Computed values

- the reaction SiH3SiH* → SiH3* + SiH* on Si-terminated TaSi2(10-12): harmonic transition-state theory on r²SCAN+rVV10//rev-vdW-DF2 (remark: the same calculation in rev-vdW-DF2 missed its lab check on barriers) log₁₀ of the forward rate constant k$_{f}$ (s⁻¹) at 200 °C 4.5, log₁₀ of the forward rate constant k$_{f}$ (s⁻¹) at 300 °C 6.0, log₁₀ of the forward rate constant k$_{f}$ (s⁻¹) at 400 °C 7.1, log10 of the reverse rate constant in s⁻¹ at 300 °C, per site at unit coverages 4.1
- amorphous In-Zn oxide (In:Zn = 1:2), O atom (bonded to 3 In and 1 Zn at 2.05 to 2.20 Å), defect-free, quenched sample 2: HSE06 on r²SCAN geometries (remark: such values missed their lab check; a learned potential made the glass) ¹⁷O quadrupole coupling C_Q (eQV_zz/h) 2.40 MHz
- Cu (Fm-3m), adsorbed atomic Cl on the (111) surface, unreconstructed, with the A step (close-packed, with a square microfacet), on the vicinal (557) surface with terraces 12.4 Å wide, one Cl per 7.6 Å of step, with Cl in the terrace's middle, in an hcp hollow, bonded to 3 Cu of the terrace: DFT (PBEsol) (remark: not checked against measurements) E − E(most stable terrace site) 0.04 eV
- amorphous InGaZnO4, O atom (neighbours Ga at 1.94 Å (which has 4 O), Zn at 1.98 Å (5 O), In at 2.16 Å (6 O), In at 2.17 Å (6 O); 2.43 Å from the defect) at interstitial H (charge -1; as H on metal; nearest metals Ga at 1.6 Å, Zn at 1.8 Å, Ga at 2.9 Å, In at 3.0 Å and Ga at 3.2 Å): r2SCAN meta-GGA (remark: not checked against measurements; a learned potential made the glass; usually not the lowest form at this charge; without the cell's charged background, about 0.2 eV higher per unit of positive charge; with the core hole its sign may differ) initial-state chemical shift of the O 1s binding energy from its mean in the defect-free film 0.02 eV, initial-state chemical shift of the O 1s XPS binding energy from the same atom's defect-free value -0.62 eV
- isolated neutral P–Xe diatomic system, collision: head-on, energy: CM frame, electronic state: lowest found: scalar-relativistic ωB97M-V (remark: not checked against measurements) classical turning point at 1000 eV 0.576 Å, classical turning point at 3000 eV 0.3857 Å
- polar orthorhombic (Pca21) HfO2 with Nd on 6.25% of the cation sites and compensating vacancies on 1.56% of the O sites, (001) film at -2% biaxial strain, one quasi-random Hf30Nd2O63 cell: r²SCAN+rVV10 mean Bader net atomic charge on neodymium 2.19 e, mean Bader net atomic charge on hafnium 2.72 e, mean Bader net atomic charge on oxygen -1.36 e
- polar o-phase (Pca21) HfO$_{2}$ (111) layer between two grounded Cu (111) contacts, 6 cation layers thick, fcc Cu strained to match the film, abrupt interfaces, single domain, polarization referenced to cubic fluorite: r²SCAN+rVV10 (remark: not checked against measurements; the electrode is strained by up to 6.2%; an electrode reconstructed) out-of-plane polarization P$_{z}$ of the film's central structure, evaluated at zero field with cubic fluorite as the reference 30.1 μC cm⁻², electric displacement field at the center of the film 29.6 μC cm⁻², out-of-plane strain at the film center relative to bulk with the same in-plane lattice parameters 0.1 %
- vacuum-separated Hf$_{0.5}$Zr$_{0.5}$O$_{2}$ (100) slab containing 8 cation planes and constructed from the tetragonal structure (space group P42/nmc), 3.6 × 3.6 × 5.2 Å cell setting, Hf/Zr ordered in alternate layers, substitutional NH on 1 O site(s) per 37 Å² of each surface: LDA on r²SCAN+rVV10 geometries (remark: not checked against measurements; the film left that phase as it relaxed, and what it became depends on the search; sensitive to the arrangement of H) magnitude of the vacuum-level step across the film 0.00 eV
- α-quartz silica (P3$_{2}$21), N interstitial defect, charge 0, spin 1/2, about C1 symmetry, nucleus: N with 1 O at 1.31 Å and 2 Si at 1.74 Å, part of the defect, 1.31 Å from the atom with the most spin: HSE06 hybrid DFT isotropic hyperfine parameter A$_{iso}$ of ¹⁴N 10.4 MHz, axial part b of the ¹⁴N hyperfine interaction (A∥ = a$_{iso}$ + 2b) 19.5 MHz, ¹⁴N nuclear quadrupole coupling constant 3.85 MHz, quadrupolar asymmetry parameter η$_{Q}$ 0.03, local spin population from Voronoi analysis 0.360 electrons, atomic s spin population ρ$_{s}$ (PAW sphere) 0.008 electrons
- unimolecular decomposition of gaseous Rh(CO)⁺ to CO⁺ and atomic rhodium: ωB97M-V//ωB97X-D3(BJ) (remark: not checked against measurements; a ground state's spin is unsure; an atom's spin-orbit lowering may be too small) E$_{diss}$ at 0 K 8.68 eV
- zinc-blende GaAs (F-43m), interstitial Mg, with the pure elements as reservoirs: HSE06 hybrid DFT (remark: a lower state may be missing; not checked against measurements) defect formation energy with E$_{F}$ halfway between the VBM and CBM 1.27 eV, ground-state defect charge for E$_{F}$ − E$_{V}$ = E$_{g}$/2 2 e, E$_{form}$ at the VBM (q = +2) -0.09 eV
- rhombohedral lithium niobate (R3c), Zr dopant on a Nb site: HSE06 hybrid DFT max. stable charge state q 3 e, lowest stable charge state -1 e